rev-vdW-DF2 predicts that substitutional Nb at a top-layer Al site of the Al-terminated NiAl(100) surface (remark: this method missed its lab check on pure metals) has an energy of the impurity at this site relative to the same kind of site 5.7 Å deep (negative means more stable here) of -0.34 eV.